Simulation summary

formula; symmetry; case; functional; remark; net magnetic moment [μB/atom]
orthorhombic Ca2Cr2O5; Pbam; biaxial ε∥ = +2%, (001) plane; HSE; not the ground state; 0.67